Simulation summary

When a tungsten atom occupying a carbon lattice site (WC) in beta-carborundum (charge +2, W relaxed off the site, no free-carrier scattering, 1e20 defects/cm³) is calculated with r²SCAN + T-matrix and Boltzmann transport (remark: this method missed its lab check on dopants that give free carriers; may not be converged in the phonon mesh), the phonon thermal conductivity at 300 K with the defect's mass mismatch but unchanged force constants is 168 W/(m·K).
When a Zn atom (neighbours O at 1.87, 1.89 and 2.02 Å; H at 1.90 Å; nearest metal Zn at 2.74 Å; 1.9 Å from the defect) at interstitial H (charge 0; as H on metal; nearest metals Zn at 1.8 Å, Zn at 1.9 Å, Zn at 2.2 Å, Zn at 2.6 Å and Zn at 2.8 Å) in Ga-Zn-O in the amorphous phase (Ga:Zn at. ratio 1:1) is calculated with LAK on r²SCAN geometries (remark: a learned potential made the glass; the structure isn't a minimum in HSE06; this form is never the stable one in HSE06), the s-projected atomic spin population (PAW sphere) is -0.009 electrons, the spin-up minus spin-down p occupancy of the atom's PAW sphere is 0.006 electrons and the d-projected spin population within the atomic PAW sphere is 0.044 electrons.
When one K adatom on free-standing monolayer h-BN with a four-atom hole (one N and its three neighbours) whose 6 rim atoms are replaced by O is calculated with rev-vdW-DF2 on r²SCAN+rVV10 geometries (remark: not checked against measurements; leaving the opening costs more), the penetration barrier through the sheet from the landing site is 0.19 eV.
We ran r²SCAN-D4/SMD//B3LYP-D4 on aq. H<sub>2</sub>O<sub>2</sub> oxidation of GeH<sub>2</sub>(OH)-SiH<sub>3</sub> (Ge-Si bond, SiGe cluster model) (3 further explicit waters, etchant at 1 mol/L, multistep oxidation) (remark: this method missed its lab check) and found that its Gibbs free energy of association of the separated reactants into the reactant complex at 25 °C is 15.6 kJ mol⁻¹, its ΔG(separated reactants → TS1) for Si-O formation with 2 H transfers at 25 °C is 64.9 kJ mol⁻¹, its ΔG(INT) vs. separated reactants (bond intact, 25 °C) is 56.3 kJ mol⁻¹, its Gibbs energy of the second transition state relative to the separated reactants (Ge-O forms, Ge-Si breaks, O-O breaks and 2 H transfers, 25 °C) is 60.1 kJ/mol and its Gibbs energy ΔG of the post-reactive complex relative to the reactants at infinite separation (25 °C) is -428.2 kJ mol⁻¹.
We ran ωB97M-V//ωB97X-D3(BJ) on the gas-phase dissociative ionization e⁻ + MgEt(OH) → MgEt + OH⁺ + 2 e⁻ (remark: not checked against measurements) and found that its thermochemical onset at 0 K is 17.71 eV.
We ran optB88-vdW//r²SCAN+rVV10 on an inhibitor layer of ethanol (bound by EtOH → C2H5O* + ½ H2) on bare Co(0001) slab (1.47 nm² cell) (remark: r2SCAN+rVV10 missed its lab check on layers' densities and losses) and found that its reaction energy per added molecule from 4.1 to 4.8 per nm² is -0.66 eV, its reaction energy per added molecule from 4.8 to 5.4 per nm² is -0.66 eV and its reaction energy per added molecule from 5.4 to 6.1 per nm² is 0.15 eV.
We ran B2GP-PLYP-D3(BJ)//ωB97X-D3(BJ) on the gas-phase dissociative electron attachment e⁻ + Hf(NMe2)3(OMe) → Hf(NMe2)2(OMe) + NMe2⁻ (remark: not checked against measurements) and found that its thermochemical onset at 0 K is 3.69 eV.
When yttrium-substituted ZrO<sub>2</sub> in the ferroelectric o-phase (Pca21) with a cation doping level of 6.25%, a compensating vacancy concentration of 1.56% of O sites and sequential dopant filling of adjacent (001) cation layers (stress-free, Zr30Y2O63 cell, single domain, axis 1 the long one and 3 along the polarization as counted from fluorite) is calculated with r²SCAN+rVV10 (remark: not checked against measurements), the piezoelectric strain coefficient d<sub>33</sub> is -0.5 pm/V, the piezoelectric strain coefficient d<sub>31</sub> is 0.4 pm/V, the piezoelectric strain coefficient d<sub>32</sub> is -4.6 pm/V, the piezoelectric strain coefficient d<sub>15</sub> is -0.7 pm/V, the piezoelectric strain coefficient d<sub>24</sub> is 13.0 pm/V and the d<sub>33</sub>,f of a substrate-clamped film along the c axis is -2.00 pm/V.
When a C atom (in C4F4; bonded to F and C, and to O of the surface) of reacted hexafluorobutadiene (split into C4F4 (on O and Zr) and 2 × F (on Zr)) on clean (-111) face of ZrO<sub>2</sub> in the monoclinic phase (coverage 0.75 per nm²) is calculated with r²SCAN ΔSCF on r²SCAN+rVV10 geometries (remark: not checked against measurements; other products may be lower; less sure, as electrons probably drifted into a level that the hole pulls down), the C 1s BE shift (reference: C attached to C and 2 F in C<sub>4</sub>F<sub>6</sub> vapor) is -1.07 eV and the core-hole screening contribution to the C 1s binding energy shift with respect to C bound to 2 F and another C in gaseous C<sub>4</sub>F<sub>6</sub> is -1.74 eV.
When the hydrogen interstitial (H<sub>i</sub>) in GeAsSe (No. 52) is calculated with HSE06, the shortest H–As bond length, q = +1 is 1.51 Å and the shortest H–As bond length, q = -1 is 1.56 Å.
When an O atom (bonded to 1 In and 2 Zn; 2.97 Å from the defect) at interstitial H (charge -1; as a hydroxyl; nearest metals Ga at 2.4 Å, Ga at 2.5 Å, Zn at 2.6 Å, Zn at 2.7 Å and In at 2.8 Å) in amorphous In-Ga-Zn oxide (In:Ga:Zn = 1:3:2) is calculated with LAK on r²SCAN geometries (remark: such values missed their lab check; a learned potential made the glass; metals trap two of the electrons, and in HSE06 such forms are almost never as stable as charge +1; the sign means little, as η is near 1), the ¹⁷O C_Q is -4.38 MHz.
When a freestanding 4.02-nm-thick (110)-oriented thin film of IrAl (No. 221) (19 atomic layers) is calculated with r²SCAN, the relaxed interlayer distance between layers 1 and 2 from the top is 2.145 Å, the relaxed interlayer distance between layers 2 and 3 from the top is 2.113 Å and the relaxed interlayer distance between layers 3 and 4 from the top is 2.116 Å.
When a free-standing porous h-BN monolayer (one six-atom ring missing, 6 edge atoms capped with one H each) interacting with a single HCl molecule (at the transition state for passing through) is calculated with r²SCAN+rVV10, the Cl-H bond length in the molecule is 1.288 Å, the pore dilation (average lateral displacement of the closest sheet atoms away from the guest species) is 0.18 Å, the maximum displacement magnitude u<sub>max</sub> among sheet atoms is 1.53 Å, the distortion energy of the sheet is 1.18 eV and the total spin magnetic moment is 0.00 μ_B.
When the dissociation of adsorbed HF into adsorbed F and H on the Ru/Si-terminated (110) surface of CsCl-type RuSi is calculated with harmonic transition-state theory on RPBE//rev-vdW-DF2, the log10 of the forward rate constant in s⁻¹ at 200 °C is 4.2, the log10 of the forward rate constant in s⁻¹ at 300 °C is 5.4, the log10 of the forward rate constant in s⁻¹ at 400 °C is 6.2, the log10 of the site-normalized backward rate constant in s⁻¹ at unit coverages, 300 °C is 0.6 and the log10 of the fraction of gas-phase collisions with the surface that lead to reaction at 300 °C is -7.7.
When the band of the antisymmetric C-H stretch of CH3 bonded to N (mixed with the antisymmetric C-H stretch of CH3 bonded to Si; the higher in wavenumber of 2 such; 2 modes per cell) at the reacting site after the step O-H* + SiMe3(NMe2) → O-SiMe2(NMe2)* + CH4 on amorphous SiO2 with 4.1 OH per nm² (1.5 nm² cell) is calculated with PBEsol (remark: not checked against measurements; one small patch, and a learned potential made the glass; the product may have lower forms), the I<sub>IR</sub> per cell (E ⊥ surface) is 1.0 km/mol.
We ran optB88-vdW//rev-vdW-DF2 on the carbon-depositing step CH<sub>3</sub>C(C)CH* → CH<sub>3</sub>CCH* + C* on mixed aluminum/scandium-terminated Al<sub>3</sub>Sc(111) (remark: not checked against measurements; an adsorbed atom has sunk below the surface) and found that its reaction energy E<sub>rxn</sub>, non-interacting separate adsorbates is -0.14 eV.
When Cu diffusing along the (10-12)[1-210] STGB of hcp Ru is calculated with RPBE (remark: the same calculation in r2SCAN missed its lab check), the energy of Cu in the substitutional position above its ground-state configuration there is 0.00 eV, the excess energy of the Cu_Ru–V_Ru defect complex over the most favorable Cu state there is 1.29 eV and the ΔE<sub>int</sub> for Cu (interstitial or interstitialcy, relative to the most stable Cu state there) is 3.22 eV.
We ran LAK on r²SCAN geometries on an In atom (neighbours O at 2.04, 2.10, 2.17, 2.29 and 2.34 Å; nearest metal Zn at 3.05 Å; 2.49 Å from the defect) at interstitial H (charge +1; as a hydroxyl; nearest metals In at 2.5 Å, In at 2.6 Å, In at 2.7 Å, In at 2.7 Å and In at 3.0 Å) in In-Ga-Zn oxide (amorphous, 5:1:3 metal atomic ratio) (remark: such values missed their lab check, which had only other elements; a learned potential made the glass) and found that its ¹¹⁵In NQCC (C_Q) is 296 MHz and its asymmetry η<sub>Q</sub> of the quadrupole coupling tensor is 0.44.
When a manganese atom occupying a silicon lattice site (MnSi) in ordered Ge<sub>0.25</sub>Si<sub>0.75</sub> (No. 115) (an ordered alloy, on the 2g site with 2 Si + 2 Ge neighbours at a mean 2.38 Å) is calculated with r²SCAN with HSE06 band edges (remark: such peaks were too low in GaN; this method missed its lab check on levels), the PL peak position for radiative hole capture by the -1 charge state is 0.52 eV.
When a surface Al atom (bonded to 3 N, and to C of the adsorbate; 0.1 Å above the adsorbate-free surface's top heavy atom; one of 2 alike) beside intact adsorbed InMe3 on bare AlN(10-10) (coverage 1.08 per nm²) is calculated with r²SCAN+rVV10 (remark: partly dissociated, with a bond stretched by over 18%; at best metastable, as a reacted form is lower), the length of the shortest aluminum–nitrogen bond is 1.81 Å, the max. Al-N bond distance is 1.92 Å and the substrate–adsorbate bond distance d(Al–C) is 2.07 Å.
When a polar Pca2_1 Hf<sub>0.5</sub>Zr<sub>0.5</sub>O<sub>2</sub>(001) slab between the (110) faces of two tungsten electrodes shorted together (8 cation planes thick, ordered alloy, bcc W strained to fit the film, abrupt single-domain model, polarization counted from cubic fluorite, with 1 O added for each outermost cation at its top interface, polarized away from the top interface, at the interface that the polarization points away from) is calculated with r²SCAN+rVV10 (remark: not checked against measurements), the surface density of contacts between the film's O and the electrode's W is 34.1 per nm², the shortest contact distance between film O and electrode W atoms is 1.94 Å, the average O(film)–W(electrode) bond length is 2.11 Å, the surface density of contacts between the film's Hf and the electrode's W is 12.6 per nm², the shortest contact distance between film Hf and electrode W atoms is 3.13 Å and the average Hf(film)–W(electrode) bond length is 3.62 Å.
We ran r²SCAN on a freestanding 0.74-nm-thick (111)-oriented thin film of NiAl (nickel monoaluminide) (No. 221) (9 atomic layers, both faces Al-terminated, with 7.1 Cl atoms/nm² adsorbed in an ordered layer on the top face, 300 K, current along [1-21]) (remark: not checked against measurements) and found that its ballistic Landauer conductance per unit width at μ − E<sub>F</sub> = -0.2 eV is 7.59 G₀/nm, its ballistic Landauer conductance per unit width at μ − E<sub>F</sub> = -0.1 eV is 8.00 G₀/nm, its ballistic Landauer conductance per unit width at μ − E<sub>F</sub> = +0.1 eV is 9.85 G₀/nm and its ballistic Landauer conductance per unit width at μ − E<sub>F</sub> = +0.2 eV is 10.5 G₀/nm.
When the reaction CH3CH2OH* → CH3CHOH* + H* on Rh(111) precovered with 6.0 Cl per nm² (1.01 nm² cell) is calculated with r²SCAN+rVV10//rev-vdW-DF2 (remark: the same calculation in rev-vdW-DF2 missed its lab check on clean surfaces' barriers; any barrier to entering the layer is left out; the slab's lower magnetic state isn't used), the TS energy vs. gas-phase reactant is -0.23 eV.
We ran r²SCAN on vacancy-compensated Cd-doped Pca2₁ Hf<sub>0.5</sub>Zr<sub>0.5</sub>O<sub>2</sub>, Cd on 3.12% of cation sites and vacancies on 1.56% of O sites (stress-free, one quasi-random Zr16Hf15CdO63 cell, uniform polarization reversal with the polar and spacer layers swapping roles) (remark: the same calculation in r2SCAN+rVV10 missed its lab check; another path to the same state is lower; real films switch at far lower fields) and found that its intrinsic switching field from the maximum slope of the energy path, forward is 14.0 MV/cm and its intrinsic E<sub>c</sub> from the steepest slope of the path (backward) is 13.4 MV/cm.
We ran PBEsol on an indium atom occupying a tantalum lattice site (InTa) in WC-type tantalum(III) nitride (remark: not checked against measurements) and found that its minimum principal component of the elastic dipole tensor (positive = expansive) is 8.7 eV, its median of the three elastic dipole tensor eigenvalues (positive when the crystal tends to expand) is 8.7 eV and its maximum eigenvalue of the elastic dipole tensor P<sub>ij</sub> (positive = expansive) is 12.0 eV.
When the CHNH* fragmentation step giving CH* + NH* on an Mo(321) slab is calculated with RPBE//rev-vdW-DF2 (remark: not checked against measurements), the reaction energy E<sub>rxn</sub>, non-interacting separate adsorbates is -0.91 eV.
When CHOH* → CH* + OH* on Al-terminated γ-TiAl(110) is calculated with rev-vdW-DF2 (remark: not checked against measurements), the reaction energy E<sub>rxn</sub>, non-interacting separate adsorbates is -2.08 eV.
When oxygen vacancy in amorphous Ga–Zn–O (Ga:Zn = 5:1) (174-atom sample no. 5) is calculated with r²SCAN (remark: a learned potential made the glass; not checked against measurements), the mean energy over all O sites relative to the most stable form found, charge +2, each only locally relaxed is 1.89 eV and the standard deviation of the energy over all O sites at charge +2, each only locally relaxed is 0.83 eV.
When an O atom (bonded to 4 Zn; 3.72 Å from the defect) at interstitial H (charge +1; as a hydroxyl; nearest metals Zn at 2.5 Å, Zn at 2.6 Å, In at 2.7 Å, In at 3.0 Å and Zn at 3.3 Å) in In-Ga-Zn oxide (amorphous, 5:1:6 metal atomic ratio) is calculated with r²SCAN (remark: not checked against measurements; a learned potential made the glass; without the cell's charged background, about 0.2 eV higher per unit of positive charge; with the core hole its sign may differ), the O 1s binding energy shift in the initial-state approximation, relative to the O mean in the pristine film is 0.21 eV and the O 1s binding energy shift in the initial-state approximation, relative to the same atom without the defect is 0.55 eV.
We ran r²SCAN on an O atom (bonded to 4 In; 3.39 Å from the defect) at interstitial H (charge +1; as a hydroxyl; nearest metals In at 2.5 Å, In at 2.5 Å, In at 2.6 Å, In at 2.7 Å and In at 2.8 Å) in amorphous In2O3 (remark: not checked against measurements; a learned potential made the glass; without the cell's charged background, about 0.2 eV higher per unit of positive charge; with the core hole its sign may differ) and found that its O 1s binding energy shift in the initial-state approximation, relative to the O mean in the pristine film is 0.12 eV and its O 1s binding energy shift in the initial-state approximation, relative to the same atom without the defect is 0.11 eV.
We ran harmonic transition-state theory on RPBE//rev-vdW-DF2 on the reaction cyclo[C(CH)CHCHCHCH]* → CHCHCHCHCCH* on Si-terminated PtSi(011) (axes b < a < c) and found that its log10 of the forward rate constant in s⁻¹ at 200 °C is -3.7, its log10 of the forward rate constant in s⁻¹ at 300 °C is -0.5, its log10 of the forward rate constant in s⁻¹ at 400 °C is 1.6 and its log10 k<sub>b</sub>(300 °C) in s⁻¹, backward reaction is 1.8.
We ran HSE06 (partly with r²SCAN force constants) + T-matrix and Boltzmann transport on the hydrogen interstitial (H<sub>i</sub>) in GaN (gallium mononitride) (charge +1, no free-carrier scattering, 1e20 defects/cm³, averaged over directions) (remark: the same calculation in r2SCAN missed its lab check on dopants that give free carriers; the defect's scattering is probably a little low; rough, as an atom is too loosely held to be harmonic) and found that its phononic thermal conductivity k<sub>ph</sub> at 200 K is 143 W/(m·K), its phononic thermal conductivity k<sub>ph</sub> at 400 K is 79.6 W/(m·K) and its phononic thermal conductivity k<sub>ph</sub> at 600 K is 58.1 W/(m·K).